Rh on Co's site in CoSi2 (Fm-3m) was studied in LAK + defect scattering theory (remark: not checked against measurements), where its residual resistivity in the dilute limit equals 4.54 μΩ cm per at.%.
Within DFT-r2SCAN, an In atom (bonded to 6 O at 2.13 to 2.34 Å) in amorphous 2:1:1 indium-gallium-zinc oxide (melt-quench model no. 3, without defects) (remark: such values missed their lab check, which had only other elements; a learned potential made the glass) is found to have a quadrupole coupling C_Q of ¹¹⁵In of 197 MHz and a field-gradient asymmetry η of 0.42.
Within harmonic transition-state theory on optB88-vdW//rev-vdW-DF2, Me-amd* + SiH* formation from SiHN(C(CH$_{3}$)(NCH$_{3}$))(CH$_{3}$)* on a (10-15)-oriented Ru surface (Me-amd: N,N'-dimethylacetamidinate) (remark: the same calculation in rev-vdW-DF2 missed its lab check on barriers; a lower path, on which other bonds change too, may exist) is found to have a log10 of the forward rate constant in s⁻¹ (200 °C) of 4.6, a log10 of the forward rate constant in s⁻¹ (300 °C) of 6.2, a log10 of the forward rate constant in s⁻¹ (400 °C) of 7.3 and a log10 of the backward rate constant in s⁻¹ (300 °C, per site at unit coverages) of -1.1.
the splitting of surface-bound HF into adsorbed fluorine and hydrogen atoms on W(110) was studied in rev-vdW-DF2, where its F-H distance in the transition state (breaking bond) equals 1.15 Å, its magnitude of the transition state's imaginary frequency (rigid slab) equals 862 cm-1, its net Bader charge on the adsorbate in the transition state equals -0.41 e and its zero-point correction to the forward barrier equals -0.11 eV.
the dissociation of adsorbed CH$_{3}$N into adsorbed CH$_{3}$ and N on Hf/N-terminated HfN(100) was studied in rev-vdW-DF2 (remark: not checked against measurements; the program warned about an electronic state), where its reaction energy (each species adsorbed separately) equals 0.51 eV.
Within DFT-r2SCAN, a Ga atom (bonded to 5 O; to 4 O without the defect; 3.27 Å from the defect) at an O vacancy (charge +2; the missing O was bonded to 2 In, 1 Ga and 1 Zn; nearest metals In at 2.1 Å, In at 2.3 Å, Ga at 2.4 Å, Zn at 2.9 Å and Ga at 3.3 Å) in amorphous 3:1:2 indium-gallium-zinc oxide (remark: such values missed their lab check; a learned potential made the glass; includes a lasting rearrangement of the glass; the sign means little, as η is near 1) is found to have a quadrupole coupling C_Q of ⁷¹Ga of -23.4 MHz and a field-gradient asymmetry η of 0.98.
wurtzite AlN with Mg on 16.7% of the cation sites and Zr on 16.7% of the cation sites ((0001) film at +1% biaxial strain, one quasi-random Al32Mg8Zr8N48 cell) was studied in r2SCAN+rVV10, where its effective coordination number of N equals 3.8 and its mean bond length of N equals 1.951 Å.
the aqueous-phase ligand exchange between [WOF$_{3}$(OH)(H$_{2}$O)] and HF yielding [WOF$_{4}$(H$_{2}$O)] + H$_{2}$O was studied in ωB97M-V/C-PCM//B3LYP-D4 with no outer waters (remark: not checked against measurements, and ωB97M-V/SMD's mean absolute error on binding constants is 8.1 log units), where its log10 of the equilibrium constant at 25 °C equals 1.7.
N at a subsurface interstitial site of Rh(110) (1.6 N atoms/nm², lowest-energy site within 2.15 Å below the surface) was studied in BEEF-vdW on rescaled rev-vdW-DF2 geometries (remark: the same calculation in rev-vdW-DF2 missed its lab check on pure metals), where its absorption energy (N taken from gaseous NH3 minus 3/2 H2, negative if exothermic) equals 1.60 eV and its energy relative to N on the surface equals 0.84 eV.
The N vacancy next to an O atom occupying a N lattice site in aluminum nitride (AlN) (charge -1, spin 1/2, about Cs symmetry, nucleus: O with 3 Al at 1.81 to 1.89 Å, part of the defect, 2.54 Å from the atom with the most spin) was studied in DD-PBE0 on HSE06 geometries, where its isotropic ¹⁷O hyperfine coupling a equals -1.92 MHz, its axial ¹⁷O hyperfine coupling b (A∥ = a + 2b) equals -0.56 MHz, its quadrupole coupling eQVzz/h of ¹⁷O equals 2.70 MHz and its net spin on the atom (in its Voronoi cell) equals 0.010 electrons.
The P vacancy in indium(III) phosphide (InP) (spin state with total moment 0 μB for defect charge +1 and 1 μB for defect charge 0) was studied in HISS + one-dimensional multiphonon theory with HSE06 coupling (remark: one charge is never the lowest (negative U); other routes probably dominate; such values missed their lab check badly, and real capture can be far faster), where its direct multiphonon capture cross-section at 300 K (electron capture at charge +1) equals 1.1e-14 cm².
a free-standing (001) slab of monoclinic (P21/c) HfO$_{2}$ with 6 cation layers (2 H$_{2}$O(ads) per side per cell, cell area 26 Å²) was studied in one-shot HSE06 on r2SCAN+rVV10 orbitals and geometries (remark: the same calculation in r2SCAN+rVV10 missed its lab check), where its surface energy (mean of both faces, relative to the crystal and free H2O at 0 K) equals 0.04 J/m² and its energy change from the bare film (per H2O taken up, negative if favorable) equals -1.299 eV.
the asymmetric 12.7° tilt grain boundary about [110], (-6 6 7)/(-7 7 5) in CsCl-type RuAl was studied in LAK + Landauer transport (remark: the same calculation in r2SCAN missed its lab check on pure metals' clean boundaries; a form of nearly equal energy has another resistance; may not be converged), where its specific resistance equals 0.733 fΩ m², its mean electron reflection probability (incident from the (-6 6 7) grain) equals 50.4 %, its mean electron reflection probability (incident from the (-7 7 5) grain) equals 50.3 % and its Landauer conductance per area equals 0.6866 ×10¹⁵ S/m².
Sr on Ba's site in rhombohedral BaTiO3 (R3m) (with the pure elements as reservoirs) was studied in rev-vdW-DF2 with HSE06 band edges (remark: not checked against measurements), where its formation energy with Fermi level in mid gap equals -0.03 eV and its most stable charge with Fermi level in mid gap equals 0.00 e.
Within PBE0-D3(BJ)/SMD//B3LYP-D4 with no outer waters and a literature proton hydration energy, [Mo(OH)(H$_{2}$O)$_{5}$]²⁺(aq) ⇌ [Mo(OH)$_{2}$(H$_{2}$O)$_{4}$]⁺(aq) + H⁺(aq) (remark: the same calculation in ωB97M-V/SMD missed its lab check; the method's mean absolute error on like measurements is 4.1 log units) is found to have a pKa at 25 °C of 3.8.
Within LAK on r2SCAN geometries, an In atom (neighbours O at 2.05, 2.06, 2.10 and 2.11 Å; H at 2.43 Å; nearest metal Zn at 3.18 Å; 2.43 Å from the defect) at interstitial H (charge 0; as H on metal; nearest metals Zn at 1.7 Å, In at 2.4 Å, Zn at 2.7 Å, Zn at 3.0 Å and Zn at 3.8 Å) in low-density amorphous InGaZnO$_{4}$ (5.53 g/cm³) (remark: a learned potential made the glass; the structure isn't a minimum in HSE06; this form is never the stable one in HSE06) is found to have a net s spin on the atom (in its PAW sphere) of -0.005 electrons, a net p spin on the atom (in its PAW sphere) of -0.007 electrons and a net d spin on the atom (in its PAW sphere) of 0.000 electrons.